DFT results

DD-RSH-CAM run on I4 Na2 Pb1 (Cmmm), europium substituting for sodium (Eu_Na) finished: transition level above valence band (+1/-1) = 3.65 eV, transition level below conduction band (+1/-1) = 0.74 eV, transition level above valence band (-1/-2) = 3.88 eV, transition level below conduction band (-1/-2) = 0.51 eV, transition level above valence band (-2/-3) = 4.25 eV, transition level below conduction band (-2/-3) = 0.15 eV
r2SCAN with HSE06 band edges run on macedonite (PbTiO3), interstitial ruthenium (Ru_i), growth conditions giving the lowest defect formation energy (remark: further charges may be stable) finished: formation energy with Fermi level at valence band top (charge +4) = -1.43 eV, formation energy with Fermi level at valence band top (charge +3) = -0.71 eV, formation energy with Fermi level at valence band top (charge +2) = 0.21 eV, formation energy with Fermi level at valence band top (charge +1) = 1.49 eV, formation energy with Fermi level at valence band top (charge 0) = 3.04 eV
r²SCAN run on C6 Co1 K2 N6 Na1 (001) surface (P2_1/c), N termination above K and C finished: theoretical gap at face = 4.64 eV
r²SCAN run on Cr1 Ge1 (P2_13), dilute As impurity (remark: it replaces Ge) finished: heat of solution at saturation = 0.61 eV, change of volume = 1.2 Å³ per solute atom
r2SCAN+rVV10 run on Bi4 Sc5 Te1 (110) surface (I4/m), ScBi termination above ScBi, ScBi and ScBi finished: work function = 4.04 eV
r2SCAN with HSE06 band edges run on Y2Mo3O12 (P-421m), interstitial H, in the growth that favours it most (remark: further charges may be stable) finished: formation energy with Fermi level at valence band top (charge +1) = -2.38 eV, formation energy with Fermi level at valence band top (charge 0) = 0.93 eV, formation energy with Fermi level at valence band top (charge -1) = 6.48 eV
r2SCAN with HSE06 band edges run on chalcopyrite CdGeP2 (I-42d), missing phosphorus atom (v_P) finished: transition level above valence band (+1/0) = 0.49 eV, transition level below conduction band (+1/0) = 1.18 eV, transition level above valence band (0/-1) = 0.71 eV, transition level below conduction band (0/-1) = 0.96 eV
HSE run on 2H-AlN, complex formed by a missing aluminum atom and germanium substituting for aluminum (v_Al–Ge_Al) finished: net spin moment (charge 0) = 2 μB, net spin moment (charge -1) = 1 μB, net spin moment (charge -2) = 0 μB
r2SCAN with HSE06 band edges run on B6 Br1 K3 O10 (R3m), bromine on the oxygen site (Br_O), 9b site (0.22, 0.78, 0.49), under growth conditions most favorable to the defect finished: formation energy with Fermi level in mid gap = 3.31 eV
r2SCAN+rVV10 run on Cr1 Mn1 Se4 (C2/m) finished: layer net moment = 5.37 μB per formula unit, layer thickness between outermost nuclei = 2.96 Å, layer spacing in the crystal = 5.66 Å, shortest contact between layers = 3.49 Å
r2SCAN with HSE06 band edges run on Mg2 S3 Zn1 (Cc), sulfur on the zinc site (S_Zn) finished: zero phonon line (hole capture at charge -1) = 2.32 eV, relaxation energy (hole capture at charge -1) = 1.12 eV, mean phonon energy (hole capture at charge -1) = 21 meV, lower bound on the Huang Rhys factor (hole capture at charge -1) = 52.6, classical barrier to nonradiative capture (hole capture at charge -1) = 0.33 eV, emission peak if radiative (hole capture at charge -1) = 1.21 eV
r²SCAN run on CsCl-type CoSi (110) surface (Pm-3m), CoSi termination above CoSi finished: work function = 4.86 eV [expt.: CoSi (P213): work function = 4.87 eV (polycrystal)]